Calculated properties

We ran DD-r²SCAN on C on O's site in hexagonal La2O3 (space group P-3m1) (net spin 0 μB at charge +4 and 1 μB at charge +3, in a metastable form at charge +3) (remark: it has rearranged away from the named sites; one charge is never the lowest (negative U); such values missed their lab check) and found that its vertical photoluminescence energy for electron capture at charge +4 is 1.05 eV and its vertical excitation energy from the defect level to the CBM, initial charge state +3 is 3.93 eV.
We ran HISS on the point defect Be_Si in zinc-blende SiC (total magnetic moment 1 μB for q = -1 and 0 μB for q = -2) (remark: such values missed their lab check) and found that its vertical photoluminescence energy for electron capture at charge -1 is 0.28 eV, its vertical excitation energy from the defect level to the CBM, initial charge state -2 is 1.92 eV, its classical (Franck-Condon) emission energy for radiative hole capture at charge -2 is 0.84 eV and its vertical optical ionization energy, hole to the valence band, initial charge state -1 is 2.48 eV.
When the Ti_Hf-N_i complex in baddeleyite-type HfO2 (N↑ − N↓ equivalent to 0 μB at q = +1 and 1 μB at q = 0, higher-lying local minimum at q = +1) is calculated with DFT (r2SCAN) (remark: one charge is never the lowest (negative U); such energies were too low in their lab check), the vertical photoluminescence energy for electron capture at charge +1 is 2.33 eV and the vertical excitation energy from the defect level to the CBM, initial charge state 0 is 4.51 eV.
We ran HISS on the point defect Mg_Zr in m-ZrO2 (total magnetic moment 1 μB for q = +1 and 0 μB for q = 0) (remark: the same atoms are lower as another defect; such values missed their lab check) and found that its vertical photoluminescence energy for electron capture at charge +1 is 3.20 eV.